First-principles data

According to r2SCAN, orthorhombic SrV₂O₆ (strontium metavanadate) [Pnma, #62] has an elastic shear modulus of 45 GPa and a Young's modulus (Y) of 116 GPa. At the PBEsol level, Bi4Ti9O18 [P-1] shows an incompressibility of 36 GPa. According to r2SCAN+rVV10, LiTiO2F [C2/m] has a theoretical direct gap E_g^dir of 4.13 eV. According to HSE06+D3, triclinic AgC₁₂As₄N₁₂F₃₁ [P1, #1] has a magnetic moment per atom of 0.00 μ_B/atom. At the r2SCAN+rVV10 level, trigonal CaLi₂S₂ [P-3m1, #164] shows a volume per atom of 18.3 Å³ per atom. According to r2SCAN+rVV10, tetragonal AgInTe₂ (silver indium ditelluride) [P-4m2, #115] has a magnetic moment per atom of 0.00 μ_B/atom. According to r2SCAN, TmPt4In [F-43m] has an elastic shear modulus of 60 GPa and a Young's modulus (Y) of 163 GPa. According to HSE06+D3, tetragonal PbF₃ [P4₂/m, #84] has a magnetic moment per atom of 0.00 μ_B/atom.